LiMoN2 [R3m] was studied in DFT (PBE), where its calculated band gap E_g equals 0.00 eV.
B2O6RbTa [#31] was studied in DD-r²SCANH with spin-orbit coupling, where its calculated band gap E_g equals 6.88 eV.
Within HSE06 hybrid DFT, antifluorite K2O [#225] is found to have a calculated band gap E_g of 3.15 eV.
BePt2Si [#225] was studied in r2SCAN meta-GGA, where its calculated band gap E_g equals 0.00 eV.
CaYRh4Sn2 [P4/mmm] was studied in r2SCAN meta-GGA, where its calculated band gap E_g equals 0.00 eV.
SrCa2Bi2 [P-3m1] was studied in HSE06 hybrid DFT, where its calculated band gap E_g equals 1.44 eV.
Within HSE06 hybrid DFT, Cs2Sn(OH)6 [R-3] is found to have a calculated band gap E_g of 5.58 eV.
BrO4Y3 [#166] was studied in r2SCAN meta-GGA, where its calculated band gap E_g equals 3.86 eV.
Within r²SCAN+rVV10, Ir2SSe2Sn [#6] is found to have a calculated band gap E_g of 0.00 eV.
Cu3In [#225] was studied in r2SCAN meta-GGA, where its calculated band gap E_g equals 0.00 eV.
PbLaSbO6 [P312] was studied in DD-r²SCANH with spin-orbit coupling, where its calculated band gap E_g equals 4.69 eV.
AsCdNTh [#129] was studied in DD-RSH-CAM with spin-orbit coupling, where its calculated band gap E_g equals 1.25 eV.